Computed values

Task: estimate the LAK on r2SCAN geometries result for a Zn atom (bonded to 4 O at 1.93 to 2.01 Å) in amorphous In-Ga-Zn oxide (In:Ga:Zn = 5:1:3) (defect-free, quenched sample 4) (remark: such values missed their lab check; a learned potential made the glass; the sign means little, as η is near 1).
Answer: quadrupole coupling C_Q of ⁶⁷Zn 13.3 MHz

Task: estimate the LAK on r2SCAN geometries result for a Zn atom (bonded to 4 O; to 5 O without the defect; 3.37 Å from the defect) at an O vacancy holding two H (charge 0; as two H on metals; the missing O was bonded to 1 Ga and 2 Zn; nearest metals Zn at 1.7 Å, Ga at 2.2 Å, Zn at 2.6 Å, Zn at 3.3 Å and Ga at 3.7 Å) in amorphous InGaZnO4 of low density (5.53 g/cm³) (remark: such values missed their lab check; a learned potential made the glass; includes a lasting rearrangement of the glass).
Answer: quadrupole coupling C_Q of ⁶⁷Zn -22.6 MHz